Within DD-r2SCAN, N on O's site in InGaZnO4 (P2/m) (with its cations ordered, on the O site with 2 Ga + 2 Zn neighbours at a mean 1.99 Å, net spin 2 μB at charge +1 and 1 μB at charge 0, in a metastable form at charge 0) (remark: one charge is never the lowest (negative U); such values missed their lab check) is found to have a reorganisation energy λ for q = +1, starting at the q = 0 equilibrium geometry of 0.83 eV, a S_HR in charge state +1, from the geometry of charge state 0 of 23, a 1D effective phonon energy ħΩ, charge +1, +1/0 CCD of 30 meV, a reorganisation energy λ for q = 0, starting at the q = +1 equilibrium geometry of 0.98 eV, a S_HR in charge state 0, from the geometry of charge state +1 of 24 and a 1D effective phonon energy ħΩ, charge 0, +1/0 CCD of 35 meV.
A substitutional nitrogen impurity at the arsenic site (NAs) in zinc-blende InAs (F-43m, No. 216) (uncharged) was studied in HSE06 (partly with r2SCAN force constants) + T-matrix and Boltzmann transport (remark: the same calculation in r2SCAN missed its lab check), where its lattice thermal conductivity at 300 K for a defect concentration of 1 × 10¹⁷ cm⁻³ equals 27.2 W/mK, its κ_ph (T = 300 K, n_def = 1 × 10¹⁸ cm⁻³) equals 27.2 W/mK, its phonon contribution to the thermal conductivity at 300 K with 1 × 10¹⁹ defects per cm³ equals 26.2 W/mK, its lattice thermal conductivity κ_L (300 K, 1e20 defects/cm³) equals 21.0 W/mK and its k_L (300 K, defect conc. 1e21 cm⁻³) equals 11.0 W/mK.
Within DD-RSH-CAM, a substitutional gadolinium impurity at the indium site (GdIn) in monoclinic InAl7N8 (Cm, No. 8) (chemically ordered alloy) (remark: a charge may not be stable; 4f levels left out) is found to have a charge-state transition level (2+/1+) referenced to the VBM of 0.07 eV and a charge-state transition level (2+/1+) under the CBM of 5.15 eV.
the second intermediate in the aqueous cleavage of the Si-N bond of Si(NHSiH3)(NH2)2-NHSiH3 (a cluster model of silicon nitride) by OH⁻ (3 further explicit waters, etchant at 1 mol/L, associative path; at this point: adduct) was studied in ωB97M-V/SMD//B3LYP-D4, where its Wiberg index of the scissile Si–N bond to the leaving group equals 0.33, its IAO charge on the central Si atom equals 1.72 e, its IAO-derived partial atomic charge on the N being displaced equals -0.96 e and its Wiberg bond order (WBO) of the new silicon–oxygen bond equals 0.59.
Within r2SCAN+rVV10, the etch step (*O)3SiF + HF(g) + H2O(g) → (*O)2SiF2 + *OH + H2O(g) (HF breaking the Si-O back bond, with H2O as the proton's relay) on a-SiO2, surface OH number density = 4.1 per nm² (initial Si site coordination: 1 F at 1.58 Å + 3 O at 1.60/1.61/1.63 Å, A_cell = 1.45 nm²) (remark: this method missed its lab check on barriers; one patch of a glass that a learned potential made; one site of one small amorphous model; the reference surface relaxed to a lower form; the surface is metastable, as it has a lower form) is found to have an activation energy from the adsorbed state of 0.83 eV, a transition state energy with respect to the separated reactants of -0.44 eV and an energy barrier of the back reaction from the adsorbed products of 1.64 eV.
gallium on the aluminum site near the interface of a-Al2O3 on a-InGaZnO4 (1.8 Å into the amorphous Al2O3 from interface 1, at a site bonded to 4 O, Fermi level at the VBM of amorphous InGaZnO4, against α-Ga and fcc Al) was studied in HSE06 (remark: one site in one model; a hybrid's energy for a metal is a doubtful reference; not checked against measurements), where its ΔE_f, charge state 0 equals 2.80 eV.
Within HSE06 + transition-state theory with a kT/h prefactor, a normal As–As bond in the vicinity of the In0.5Ga0.5As(001)/Al2O3 interface (In0.5Ga0.5As with As termination) (1.2 Å into the In0.5Ga0.5As from interface 1, the upper As-terminated (001) face of In0.5Ga0.5As against Al2O3, total charge 0, reaction: among the atoms of As-As + HF, a step that breaks As-As, Al-O and F-H and forms As-As, As-H, Al-F and Al-F) (remark: one path at one site in one model; a more direct path may be much lower; an end point may not be fully relaxed; not checked against measurements) is found to have a log10(k_forward [s⁻¹]), ZPE included, at 125 °C of 9.7, a log10(k_forward [s⁻¹]), ZPE included, at 400 °C of 11.2, a log10 k_r (s⁻¹, ZPE-corrected, T = 125 °C) of -9.9 and a log10 k_r (s⁻¹, ZPE-corrected, T = 400 °C) of -0.3.
Within rev-vdW-DF2, the surface reaction CH3O_ads → HCHO_ads + H_ads on NiAl(110), Al/Ni termination (remark: not checked against measurements) is found to have a reaction energy at infinite separation of the adsorbed species of 0.61 eV.